Simulation summary

Compound; Method; Remark; Thermochemical threshold energy at 0 K [eV]
the gas-phase dissociative ionization e⁻ + GeF4(OMe2) → GeF3(OMe2)⁺ + F + 2 e⁻; ωB97M-V//ωB97X-D3(BJ); not checked against measurements; 12.22